[DFT (r2SCAN)] NaSc(CO3)2 (R-3): formation energy = -2.2 eV per atom
[DFT (r2SCAN)] NbV5Au2 (P-4m2): formation energy = -0.1 eV per atom